Computed values

With r²SCAN, we obtain for KAg$_2$Se$_2$ (P4/mmm, No. 123) (spin-unpolarized) a volume of 25 Å3/atom.

With HSE, we obtain for Pb$_{15}$NiS$_{32}$ (P1, No. 1) (spin-unpolarized) a volume of 24 Å3/atom.